First-principles data

aqueous-phase [Co(CH4N2O)(H2O)5]2+ (octahedral, quartet, ligand bound by 1 carbonyl O; ligand, in any protonation state: urea) was studied in B3LYP-D4/C-PCM with no outer waters, where its bond length from Co to the ligand's carbonyl O equals 2.054 Å, its shortest cobalt–water bond length equals 2.126 Å and its maximum Co–O distance to coordinated water equals 2.146 Å.